compound	system	functional	remark	result
low-density a-InGaZnO4 model with ρ = 5.53 g·cm⁻³	O atom (bonded to 1 Ga and 2 Zn; 3.05 Å from the defect) at interstitial H (charge +1; as a hydroxyl; nearest metals Ga at 2.4 Å, In at 2.7 Å, Ga at 2.8 Å, Zn at 2.9 Å and In at 3.5 Å)	DFT (r2SCAN)	such values missed their lab check; a learned potential made the glass	quadrupole coupling C_Q of ¹⁷O 5.65 MHz; field-gradient asymmetry η 0.20
amorphous Ga-Zn oxide (Ga:Zn = 1:1)	O atom (bonded to 3 Zn; 2.93 Å from the defect) at an O vacancy holding one H (charge +1; as H on metal; the missing O was bonded to 1 Ga and 3 Zn; nearest metals Zn at 1.7 Å, Zn at 1.8 Å, Zn at 2.6 Å, Ga at 3.2 Å and Ga at 3.2 Å)	DFT (r2SCAN)	such values missed their lab check; a learned potential made the glass; includes a lasting rearrangement of the glass	quadrupole coupling C_Q of ¹⁷O 4.53 MHz; field-gradient asymmetry η 0.38
a-InGaZnO (In:Ga:Zn = 2:1:3)	O atom (bonded to 1 In and 2 Zn; to 1 In and 3 Zn without the defect; 3.83 Å from the defect) at interstitial H (charge +1; as a hydroxyl; nearest metals In at 2.3 Å, Zn at 2.5 Å, In at 2.6 Å, Zn at 3.0 Å and In at 3.1 Å)	HSE06 on r2SCAN geometries	such values missed their lab check; a learned potential made the glass	quadrupole coupling C_Q of ¹⁷O 4.19 MHz
a-InGaZnO (In:Ga:Zn = 4:1:1)	O atom (neighbours Zn at 1.94 Å (which has 4 O), Zn at 1.95 Å (4 O), In at 2.02 Å (3 O); 2.99 Å from the defect) at an O vacancy holding one H (charge -1; as H on metal; the missing O was bonded to 3 In and 1 Ga; nearest metals In at 2.2 Å, In at 2.2 Å, Ga at 2.6 Å, In at 2.9 Å and In at 3.0 Å)	HSE06 on r2SCAN geometries	such values missed their lab check; a learned potential made the glass; metals trap two of the electrons, and in HSE06 such forms are almost never as stable as charge +1; includes a lasting rearrangement of the glass; the sign means little, as η is near 1	quadrupole coupling C_Q of ¹⁷O 4.27 MHz; field-gradient asymmetry η 0.99